Calculations on B2 RhAl [Pm-3m] with DFT (PBE) yield a density of states within about 0.2 eV of the Fermi energy of 0.291 states/eV per atom, a mean Fermi speed of 5.494 10⁵ m/s, a Voigt–Reuss–Hill shear modulus of 93.38 GPa, a Young's modulus (Voigt–Reuss–Hill average) of 241.2 GPa, a stiffness matrix element C11 of 286.6 GPa and a stiffness matrix element C44 of 113.0 GPa.

Calculations on ZrHfN2 [Pmmn] with DFT-LDA yield a density of states within about 0.2 eV of the Fermi energy of 0.293 states/eV per atom.

Calculations on ScTaO2 [Pnnm] (ε_biax = +1% in the (100) plane) with DFT (PBE) yield a density of states within about 0.2 eV of the Fermi energy of 0.300 states/eV per atom.

With DFT-LDA, we obtain for ScBN2 [P4/mmm] (at 6 GPa) a density of states within about 0.2 eV of the Fermi energy of 0.142 states/eV per atom.

Calculations on TiTaCSi [R3m] with DFT (r2SCAN) yield a density of states within about 0.2 eV of the Fermi energy of 0.569 states/eV per atom and a mean Fermi speed of 4.565 10⁵ m/s.

With r2SCAN+rVV10, we obtain for L10 NiFe [P4/mmm] a density of states within about 0.2 eV of the Fermi energy of 0.597 states/eV per atom, a mean Fermi speed of 5.314 10⁵ m/s, a spin polarisation of the electronic states near the Fermi level of -56.71 % and a maximum local spin moment of 2.923 μB. Experiment gives Fe0.5Ni0.5 (alloy, Fm-3m) an ordered moment of 2.6 μB (for Fe, neutron diffraction and magnetometry).

Calculations on HfTiC2 [R-3m] (under biaxial strain of -2.25% in the (0001) plane, other dimensions fixed) with DFT (PBE) yield a density of states within about 0.2 eV of the Fermi energy of 0.147 states/eV per atom, an energy relative to the unstrained structure of 23.14 meV atom⁻¹ and an average in-plane stress (tensile positive) of -14.73 GPa.

With LDA+SOC, we obtain for YPd2Si2 [I4/mmm] (constrained to the YNi2Si2 lattice) a density of states within about 0.2 eV of the Fermi energy of 0.446 states/eV per atom.

With optB88-vdW, we obtain for RhAl3 [Pm-3m] a density of states within about 0.2 eV of the Fermi energy of 0.346 states/eV per atom, a Voigt–Reuss–Hill shear modulus of 38.59 GPa, a Young's modulus (Voigt–Reuss–Hill average) of 105.3 GPa, a stiffness matrix element C11 of 196.1 GPa, a stiffness matrix element C12 of 96.35 GPa and a stiffness matrix element C44 of 32.47 GPa.

With DFT (PBE), we obtain for Ta2AsP [Imm2] a density of states within about 0.2 eV of the Fermi energy of 0.140 states/eV per atom.

With DFT (PBE), we obtain for PbSi4CGe4 [R3m] (at 6 GPa) a density of states within about 0.2 eV of the Fermi energy of 0.235 states/eV per atom.

Calculations on VFeGe [P-62m] with DFT (PBEsol) yield a density of states within about 0.2 eV of the Fermi energy of 0.652 states/eV per atom, a spin polarisation of the electronic states near the Fermi level of 32.41 % and a maximum local spin moment of 1.303 μB.